Simulation summary

1. HgZnSTe [R3m]: PET-OMat-S (machine-learned potential) (remark: without LO-TO splitting) maximum zone-center phonon frequency (no LO-TO splitting) 286 cm⁻¹